First-principles data

When the model's 3 C atoms bonded to three Si and one O in the 4H-SiC in a stack of SiO2 on the polar faces of 4H-SiC (model 2) is calculated with PBEsol on HSE06 geometries (remark: atoms' shifts narrowly missed their lab check; one small model of the interface), the mean initial-state C 1s binding-energy shift (relative to the mean line inside the 4H-SiC) is 1.60 eV, the lowest initial-state C 1s binding-energy shift (relative to the mean line inside the 4H-SiC) is 1.56 eV and the highest initial-state C 1s binding-energy shift (relative to the mean line inside the 4H-SiC) is 1.62 eV.
When the model's 6 C atoms bonded to three Si and one O in the 4H-SiC in a stack of Al2O3 on 4H-SiC(0001) is calculated with PBEsol on HSE06 geometries (remark: atoms' shifts narrowly missed their lab check; one small model of the interface), the mean initial-state C 1s binding-energy shift (relative to the mean line inside the 4H-SiC) is 1.43 eV, the lowest initial-state C 1s binding-energy shift (relative to the mean line inside the 4H-SiC) is 1.28 eV and the highest initial-state C 1s binding-energy shift (relative to the mean line inside the 4H-SiC) is 1.78 eV.